| compound | symmetry | system | theory | computed band gap [eV] | experiment |
|---|---|---|---|---|---|
| Ta2Te3 | P6_3/mmc, no. 194 | treated as non-magnetic | r2SCAN+rVV10 | 0.00 | - |
| TiSr3O5 | I4/mcm, no. 140 | - | DFT-HSE06 | 4.60 | - |
| CO2 | R-3c | - | GW (G0W0@r2SCAN) | 11.21 | - |
| AsTeSe2 | P1, no. 1 | - | optB86b-vdW | 0.52 | - |
| InBiO4 | Cmmm, no. 65 | - | HSEsol | 1.06 | - |
| CuGePS | R3m | - | DFT-HSE06 | 0.66 | - |
| ZrMgN2 | R-3m, no. 166 | - | DFT-HSE06 | 2.08 | - |
| ZnIn2SnO6 | Ibca | - | DFT-HSE06 | 2.69 | - |
| Zn8In7BP8S8 | R3m | - | B3LYP | 1.77 | - |
| EuO4N | Aem2, no. 39 | - | r2SCAN+rVV10 | 0.13 | - |
| ZnBeGe2Sb4 | I-42m, no. 121 | - | DFT-HSE06 | 0.00 | - |
| perovskite SrTaO2N | I4/mcm | - | DFT-HSE06 | 2.04 | band gap 2.1 eV |